Calculated properties

BaLaS2Cl (space group Pnma) / HSE06 hybrid DFT / calculated minimum direct band gap 2.91 eV